## Zr4Sb3 (I-43d)
r²SCAN results
formation energy from the elements: -0.79 eV per atom